Calculated properties

GGA-PBEsol predicts that Ru₃Ir [Pmm2, no. 25] (cell parameters taken from Ru₃Ni) has a DOS near EF (about ±0.2 eV) of 0.708 states/eV per atom, a mean Fermi velocity ⟨vF⟩ of 6.469 10⁵ m/s, a directionally averaged bare plasma frequency of 8.682 eV and a direction-averaged ρλ of 4.819 10⁻¹⁶ Ω m². GGA-PBEsol gives Ru5Ge [P2/m] (+2% uniaxial strain along [010]) (remark: doubtful: it relaxed to a cell whose proportions differ from the given one's by over 8%) a DOS near EF (about ±0.2 eV) of 1.058 states/eV per atom, a strain-induced change in total energy of 4.197 meV atom⁻¹ and a uniaxial stress (+ tensile, − compressive) of 5.056 GPa. r2SCAN-L predicts that TaWN [P31m, no. 157] (cell parameters taken from TaNbN) has a DOS near EF (about ±0.2 eV) of 0.486 states/eV per atom. r²SCAN predicts that ZrNi₂Si₂ [I4/mmm, no. 139] (-1.2% isotropic strain within the (001) plane) has a DOS near EF (about ±0.2 eV) of 0.588 states/eV per atom, a strain-induced change in total energy of 3.117 meV atom⁻¹ and an average in-plane stress (σxx + σyy)/2 (tensile > 0) of -3.025 GPa. MS2 gives MoSnS₂Se₂ [P6̄m2, no. 187] a DOS near EF (about ±0.2 eV) of 0.311 states/eV per atom. LDA+SOC predicts that MnCo₂Al₄ [R3̄m, no. 166] (remark: not the ground state) has a DOS near EF (about ±0.2 eV) of 0.466 states/eV per atom, a maximum local spin moment of 2.530 μB and a magnitude of the largest atomic orbital magnetic moment of 0.028 μB. OFR2 predicts that SrAlO₃ [Pm3̄m, no. 221] (+3% shear, axes [110] and [001]) has a DOS near EF (about ±0.2 eV) of 0.733 states/eV per atom, a strain-induced change in total energy of 2.214 meV atom⁻¹ and a stress in shear of 2.254 GPa. HSE06+D3(BJ) predicts that LiS₈ [P1̄, no. 2] has a DOS near EF (about ±0.2 eV) of 0.228 states/eV per atom. HSE06 predicts that TiGaAl₂ [I4/mmm, no. 139] has a DOS near EF (about ±0.2 eV) of 0.291 states/eV per atom, a mean Fermi velocity ⟨vF⟩ of 7.051 10⁵ m/s, a GH of 91.83 GPa, a VRH-averaged elastic modulus E of 217.5 GPa, a stiffness matrix element C11 of 211.1 GPa and a stiffness matrix element C12 of 101.2 GPa. LDA+SOC predicts that MgNiO₂ [P4/mmm, no. 123] has a DOS near EF (about ±0.2 eV) of 0.442 states/eV per atom and a maximum local spin moment of 0.000 μB. As measured, VPt3 (phase not stated) has an ordered moment of 1 μB (for V, 1.7 K, atomically ordered). WC predicts that D022 VPt₃ [I4/mmm, no. 139] has a DOS near EF (about ±0.2 eV) of 0.935 states/eV per atom, a mean Fermi velocity ⟨vF⟩ of 3.081 10⁵ m/s, a spin polarization ratio near the Fermi energy of 29.50 % and a maximum local spin moment of 0.607 μB. vdW-DF3-opt1 predicts that LaCaCu2Ga2 [P-3m1] has a DOS near EF (about ±0.2 eV) of 0.871 states/eV per atom. SCAN+rVV10 gives ReVS₃Te [P3m1, no. 156] a DOS near EF (about ±0.2 eV) of 0.446 states/eV per atom, a spin polarization ratio near the Fermi energy of -19.06 % and a maximum local spin moment of 0.924 μB. GGA-PBEsol gives YPd₂Ge₂ [I4/mmm, no. 139] (+1% strain along the [100] axis, no transverse cell relaxation) a DOS near EF (about ±0.2 eV) of 0.521 states/eV per atom, a strain-induced change in total energy of 0.926 meV atom⁻¹ and a uniaxial stress (+ tensile, − compressive) of 1.676 GPa. GGA-PBEsol predicts that RuPdAs [F4̄3m, no. 216] has a DOS near EF (about ±0.2 eV) of 0.453 states/eV per atom, a mean Fermi velocity ⟨vF⟩ of 6.330 10⁵ m/s, a GH of 76.20 GPa, a VRH-averaged elastic modulus E of 203.0 GPa, a stiffness matrix element C11 of 346.2 GPa and a stiffness matrix element C12 of 129.5 GPa. optB86b-vdW gives LuAu₄ [I4/mmm, no. 139] a DOS near EF (about ±0.2 eV) of 0.389 states/eV per atom. LAK gives WPt₂Cu [P4/mmm, no. 123] a DOS near EF (about ±0.2 eV) of 0.430 states/eV per atom and a mean Fermi velocity ⟨vF⟩ of 5.825 10⁵ m/s. optB88-vdW predicts that MgHfAg₄ [Cmmm, no. 65] has a DOS near EF (about ±0.2 eV) of 0.415 states/eV per atom. r²SCAN gives ScAgO [P4/nmm, no. 129] (cell parameters taken from LuAgO) a DOS near EF (about ±0.2 eV) of 0.279 states/eV per atom. LDA predicts that Rh₅Zn [P4/mmm, no. 123] (+0.8% isotropic strain within the (001) plane) has a DOS near EF (about ±0.2 eV) of 1.219 states/eV per atom, a strain-induced change in total energy of 1.744 meV atom⁻¹ and an average in-plane stress (σxx + σyy)/2 (tensile > 0) of 2.930 GPa. OFR2 predicts that VIr₂Zn [P4/mmm, no. 123] (-2% isotropic strain within the (001) plane) has a DOS near EF (about ±0.2 eV) of 0.781 states/eV per atom, a mean Fermi velocity ⟨vF⟩ of 4.894 10⁵ m/s, a strain-induced change in total energy of 9.340 meV atom⁻¹ and an average in-plane stress (σxx + σyy)/2 (tensile > 0) of -5.358 GPa. rVV10 predicts that Pt₃TeSSe₄ [P3m1, no. 156] (+2% isotropic strain within the (0001) plane) has a DOS near EF (about ±0.2 eV) of 0.354 states/eV per atom, a strain-induced change in total energy of 8.108 meV atom⁻¹ and an average in-plane stress (σxx + σyy)/2 (tensile > 0) of 2.874 GPa. r2SCAN+D3(BJ) gives TaBS [R-3m] (on the lattice of TaBSe) a DOS near EF (about ±0.2 eV) of 0.143 states/eV per atom. PBEsol+SOC predicts that YIn₂S₃ [P3̄m1, no. 164] (cell parameters taken from YSc₂S₃) has a DOS near EF (about ±0.2 eV) of 0.521 states/eV per atom. PBEsol+SOC gives ordered Sn₀.₃₇₅Si₀.₆₂₅ [R3m, no. 160] a DOS near EF (about ±0.2 eV) of 0.186 states/eV per atom. rMS-RPBEl gives MoRu₇ [Cmm2, no. 35] a DOS near EF (about ±0.2 eV) of 0.786 states/eV per atom. GGA-PBEsol predicts that Ni₅Al [Cmmm, no. 65] (under uniaxial strain of -4.5% in the [001] direction) has a DOS near EF (about ±0.2 eV) of 1.134 states/eV per atom, a spin polarization ratio near the Fermi energy of -41.54 %, a maximum local spin moment of 0.299 μB, a strain-induced change in total energy of 8.837 meV atom⁻¹ and a uniaxial stress (+ tensile, − compressive) of -5.435 GPa. optB88-vdW predicts that Cu₄SiP [R3̄m, no. 166] has a DOS near EF (about ±0.2 eV) of 0.394 states/eV per atom. HSE06 gives Pt3Au [P-6m2] a DOS near EF (about ±0.2 eV) of 0.820 states/eV per atom and a mean Fermi velocity ⟨vF⟩ of 5.462 10⁵ m/s. rVV10 predicts that ZrGe₂S₂Se₄ [C2, no. 5] (cell parameters taken from ZrHf₂S₂Se₄) has a DOS near EF (about ±0.2 eV) of 0.336 states/eV per atom. r²SCAN predicts that V3Mn [P4/mmm] has a DOS near EF (about ±0.2 eV) of 0.779 states/eV per atom and a mean Fermi velocity ⟨vF⟩ of 4.645 10⁵ m/s. Experimentally, unstrained MnGaGe (Cu2Sb type, P4/nmm) has an ordered moment of 1.66 μB (for Mn, M(I) site). optB88-vdW gives MnGaGe [P4/nmm, no. 129] (+2.25% shear, axes [110] and [001]) a DOS near EF (about ±0.2 eV) of 0.701 states/eV per atom, a spin polarization ratio near the Fermi energy of -36.18 %, a maximum local spin moment of 1.880 μB, a strain-induced change in total energy of 1.684 meV atom⁻¹ and a stress in shear of 1.558 GPa.